Simulation summary

Calculations on the reaction Si-H* + SiH2(NEt2)2 → Si-SiH2(NEt2)* + HNEt2 (ligand exchange on a hydrogen-ended surface) on Si(100)-2×1 with both atoms of every dimer capped by a single H (cell cross-section 1.18 nm² parallel to the surface) with rev-vdW-DF2//r2SCAN+rVV10 (remark: not checked against measurements; a higher saddle may lie on the way; a lower path may exist; crowded by its periodic images; the by-product is still bonded; the saddle covers only part of the step; the saddle may be that of another motion) yield a reverse activation barrier measured from the adsorbed final state of 0.22 eV. With r2SCAN+rVV10, we obtain for the etch step (*Ge)GeF3 + HF(g) → *GeH + GeF4(g) (HF breaking the last Ge-Ge back bond; once the site has reacted with 2 F2) on (2×1)-reconstructed Ge(100) surface with each dimer atom capped by a single F (computational cell spanning 1.28 nm² in the surface plane) (remark: this method missed its lab check on barriers; a higher saddle may lie on the way; may include the relief of strain in an etched pit; the by-product is still bonded) an E(TS) − E(adsorbed products) of 1.14 eV.